According to DFT (r2SCAN), an H atom (of a hydroxyl; nearest O at 0.983 and 1.71 Å; its O has Zn at 1.97 Å (which has 4 O), Zn at 2.15 Å (5 O), Ga at 2.18 Å (6 O)) at interstitial H (charge -1; as a hydroxyl; nearest metals Zn at 2.5 Å, Ga at 2.6 Å, Ga at 2.6 Å, Zn at 2.7 Å and In at 3.0 Å) in amorphous-phase InGaZnO4 (remark: such values missed their lab check, which had only other elements; a learned potential made the glass; it may ionize in a larger cell; metals trap two of the electrons, and in HSE06 such forms are almost never as stable as charge +1; includes a lasting rearrangement of the glass) has a quadrupole coupling C_Q of ²H of 0.230 MHz and a field-gradient asymmetry η of 0.02.